| formula | symmetry | case | theory | remark | result |
|---|---|---|---|---|---|
| Pt4 Sn1 | C2/c | neutral Pt vacancy (11-fold site), calculated in a cell of 30 atoms | r2SCAN | - | density of states N(E) averaged over approximately EF ± 0.4 eV 0.569 states/eV per atom |
| Bi4 In3 O12 Y1 | P1 | - | r2SCAN | - | median photon energy hν for optical transitions 6.602 eV; energy of mixing ΔE_mix (reference states: BiInO3 and BiYO3, both in space group Pna21) 3.414 meV per atom |
| 4H-carborundum | P6_3mc | C-site P (site 2 of 2), substitution level 1/16 | PET-MAD-S 1.6+D3(BJ) (machine-learned potential) | - | substitutional energy 1.81 eV |
| La1 Pt1 Sb1 | P6_3mc | neutral La vacancy, calculated in a cell of 24 atoms | PBEsol | - | mean outward relaxation of the nearest neighbours around the defect -0.040 angstrom; maximum atomic displacement in the host lattice 0.176 angstrom |
| Co1 Ni1 Pd2 | Cmmm | Ni-site Pt, substitution level 1/8 | PBEsol | - | substitutional energy -0.13 eV |
| Hf2 Rh3 Y1 | P4/mmm | - | r2SCAN+SOC | doubtful: it includes the strain energy of another functional's geometry | formation energy from the elements -0.92 eV atom⁻¹ |
| Al4 Ga3 In1 N8 | P1 | neutral native In interstitial, calculated in a cell of 32 atoms | HSE06 | doubtful: a hybrid seldom loses a moment, so this one has probably kept a false state from its start | computed widest band gap in the vicinity of the Fermi level 1.420 eV; computed energy separation between the highest filled and lowest empty states 0.000 eV; total spin moment per cell 0.000 μB; max. atomic spin moment ms 0.000 μB |
| Ba5Nb4O15 | P-3m1 | Ru substituting for Nb (6-fold site), 1 in 4 | PBEsol0 | - | computed energy separation between the highest filled and lowest empty states 3.055 eV; total spin moment per cell 3 μB; max. atomic spin moment ms 1.760 μB |
| Sr2AlGaP4O16 | C2/m | - | r2SCAN | - | computed bandgap 0.00 eV |
| Al1 Ni1 Yb1 | P31m | Yb-site Sc, substitution level 1/9 | HSE06 | doubtful: it relaxed to a cell whose proportions differ from the given one's by over 8% | density of states N(E) averaged over approximately EF ± 0.4 eV 0.520 states/eV per atom |
| F5 Li2 Mo1 O1 | Cm | neutral native F interstitial, calculated in a cell of 27 atoms | r2SCAN | - | maximum atomic displacement in the host lattice 1.443 angstrom |
| Co1 La6 Te2 | P31m | La-site Sr (13-fold site), substitution level 1/18 | PBEsol | - | substitutional energy 0.47 eV |
| FePt3 | I4/mmm | (100) surface, 7.7 Å film | LDA | - | WF 5.41 eV |
| Br1 Sb1 Sr2 | R-3m | neutral Sb vacancy, calculated in a cell of 28 atoms | TASK | - | max. atomic spin moment ms 0.018 μB |
| O4 S1 Te1 | Cc | O-site F (site 2 of 4), substitution level 1/16 | r2SCAN+rVV10 | - | total spin moment per cell 1 μB; max. atomic spin moment ms 0.186 μB |
| Bi1 Ir1 O6 Sr2 | P-1 | - | r2SCAN | not the ground state; doubtful | volume 14.3 Å³/atom |
| δ′-niobium(III) nitride | - | Nb-site Rh, substitution level 1/18 | r2SCAN+rVV10 | - | density of states N(E) averaged over approximately EF ± 0.4 eV 0.208 states/eV per atom |
| Cl1 I2 In1 Pb1 | Cmcm | freestanding sheet, 2-layer | r2SCAN+rVV10 | - | CBM effective mass 0.55 mₑ |
| titanium digermanide(0001) slab | P6_222 | 11.3 Å thick film | PBEsol | - | density of states N(E) averaged over approximately EF ± 0.2 eV 0.604 states/eV per atom |
| Cr1 Fe1 Mn1 Ni5 | Immm | - | PBEsol+SOC | doubtful | density of states N(E) averaged over approximately EF ± 0.4 eV 0.914 states/eV per atom; max. atomic spin moment ms 2.876 μB; max. abs. orbital moment on a single atom 0.052 μB; energy of mixing ΔE_mix (reference states: CrFe2Ni5 and CrMn2Ni5, both in space group I4/mmm) -6.140 meV per atom |
| H6 Ir1 Li1 Rb2 | P-3m1 | - | r2SCAN | - | computed minimum direct band gap 3.861 eV |
| Hf6 Ni1 Te2 | P31m | Te-site Se, substitution level 1/6 | HSE06 | - | density of states N(E) averaged over approximately EF ± 0.4 eV 0.472 states/eV per atom |
| Pt4Ag | I4/m | - | HSE06 | doubtful: it includes the strain energy of another functional's geometry | formation energy from the elements 0.01 eV atom⁻¹ |
| Ag1 Al1(100) slab | P4/nmm | 7.1 Å thick film | r2SCAN | doubtful | density of states N(E) averaged over approximately EF ± 0.2 eV 0.319 states/eV per atom |
| Ga5 Y1 Zn1 | P4/mmm | Ga-site In (11-fold site), substitution level 1/20 | optPBE-vdW | doubtful: it includes the strain energy of another functional's geometry | substitutional energy 0.25 eV |
| Pt3Cu2Al10 | I4/mmm | neutral Al-on-Pt antisite (site 1 of 2), 30-atom cell, from the pure elements | HSE06 | doubtful: it includes the strain energy of another functional's geometry | E_f 3.17 eV |
| Au1 F12 Sb2 | P-1 | neutral F vacancy (site 3 of 6), calculated in a cell of 30 atoms | HSE06+D3(BJ) | doubtful: a missing or small moment may come from starting with too little spin, or none | density of states N(E) averaged over approximately EF ± 0.4 eV 0.182 states/eV per atom |
| Al1 Cu1 S1 Se1 | I2_12_12_1 | Al-site Sn, substitution level 1/8 | HSE06 | - | computed energy separation between the highest filled and lowest empty states 0.000 eV |
| trigonal dititanium carbide | R-3m | C-site F, substitution level 1/12 | r2SCAN | - | density of states N(E) averaged over approximately EF ± 0.4 eV 0.691 states/eV per atom |
| Ga1 Ti1 Zn1 | P-6m2 | - | r2SCAN | - | volume 15.1 Å³/atom |
| Ta4Ga2C | Pbam | (100) surface, 10.8 Å film | GAM | doubtful: it includes the strain energy of another functional's geometry | surface energy σ 2.79 J m-2 |
| Sn4 Ti5 | P6_3/mcm | neutral Ti vacancy (7-fold site), calculated in a cell of 36 atoms | r2SCAN+SOC | - | density of states N(E) averaged over approximately EF ± 0.4 eV 0.779 states/eV per atom |